Simulation summary

Formula; System; Functional; Remark; avg. initial-state Si 2p CLS vs. mean BE of interior Si [eV]; Lowest value of the initial-state Si 2p core-level shift (CLS) with the mean line inside the Si taken as zero [eV]; Initial-state Si 2p binding energy shift (maximum value, zero at the mean line inside the Si) [eV]
SiO2 on Si(001) under 1.5% biaxial compression; model's 3 Si atoms bonded to three Si and one H in the Si in a stack; PBEsol on HSE06 geometries; "atoms' shifts narrowly missed their lab check; one small model of the interface; the frozen core made Si's shifts 12% too large in test molecules"; -0.27; -0.42; -0.10